Simulation summary

Formula  Case  Theory  Remark  Adsorption energy before reaction (negative if bound) [eV]  Reaction energy (from the separated reactants to the product) [eV]
amorphous SiO2 with 4.1 OH per nm²  etch step (*O)3SiF + H2S(g) → (*O)2SiF(SH) + *OH (H2S breaking the Si-O back bond), at the Si that starts bonded to F at 1.58, O at 1.60, O at 1.61 and O at 1.63 Å, whose 1.63 Å bond breaks, 1.45 nm² cell  RPBE//r²SCAN+rVV10  not checked against measurements; one patch of a glass that a learned potential made; one site of one small amorphous model; the reference surface relaxed to a lower form; the surface is metastable, as it has a lower form  0.09  -0.42